r²SCAN run on triclinic TcZr3Y11NaO24 [P1], species: O2 finished: exothermicity of the O2 uptake reaction = 4.40 eV per molecule, O2 mass uptake (step 1) = 1.8 %
r²SCAN run on orthorhombic Ca5Si4B30 [Pmma], species: O2 finished: exothermicity of the O2 uptake reaction = 9.16 eV per molecule, O2 mass uptake (step 1) = 40.2 %
r²SCAN+rVV10 run on tetragonal PdCs8I6 [I4/mmm], species: O2 finished: exothermicity of the O2 uptake reaction = 7.81 eV per molecule, O2 mass uptake (step 1) = 0.6 %
r²SCAN run on La4Be61Si6 [P321], species: O2 finished: exothermicity of the O2 uptake reaction = 11.91 eV per molecule, O2 mass uptake (step 1) = 74.1 %
r²SCAN run on tetragonal ReV2 [I4/mmm], species: O2 finished: exothermicity of the O2 uptake reaction = 8.67 eV per molecule, O2 mass uptake (step 1) = 2.2 %
r²SCAN run on orthorhombic RuLaSi2 [Cmcm], species: O2 finished: exothermicity of the O2 uptake reaction = 9.98 eV per molecule, O2 mass uptake (step 1) = 6.8 %
r²SCAN run on tetragonal Au4Ta3 [I4/mmm], species: O2 finished: exothermicity of the O2 uptake reaction = 8.43 eV per molecule, O2 mass uptake (step 1) = 6.0 %
r²SCAN+rVV10 run on trigonal Ir9La4B2 [P-3m1], species: O2 finished: exothermicity of the O2 uptake reaction = 9.39 eV per molecule, O2 mass uptake (step 1) = 2.1 %
r²SCAN run on TaNi13Pd2Al4 [P4/m], species: O2 finished: exothermicity of the O2 uptake reaction = 8.77 eV per molecule, O2 mass uptake (step 1) = 1.9 %
r²SCAN run on V3WRe5Al [I4/mmm], species: O2 finished: exothermicity of the O2 uptake reaction = 10.18 eV per molecule, O2 mass uptake (step 1) = 0.6 %
r²SCAN run on Ca2MgPd13Si2 [P4/mmm], species: O2 finished: exothermicity of the O2 uptake reaction = 8.63 eV per molecule, O2 mass uptake (step 1) = 0.9 %
r²SCAN run on orthorhombic IrOsY [Imma], species: O2 finished: exothermicity of the O2 uptake reaction = 11.50 eV per molecule, O2 mass uptake (step 1) = 2.5 %
r²SCAN run on tetragonal AlMn9 [P4/nmm], species: O2 finished: exothermicity of the O2 uptake reaction = 10.04 eV per molecule, O2 mass uptake (step 1) = 4.6 %
r²SCAN run on rhombohedral W10Ti3C13 [R-3m], species: O2 finished: exothermicity of the O2 uptake reaction = 7.89 eV per molecule, O2 mass uptake (step 1) = 4.5 %